Calculated properties

Calculations on orthorhombic Mo2P(111) surface (space group Pnma, No. 62) with r²SCAN yield a surface energy of 2.28 J/m².
With r²SCAN, we obtain for the (110) surface of KGaS2 (space group I-42d) a surface energy of 0.37 J/m².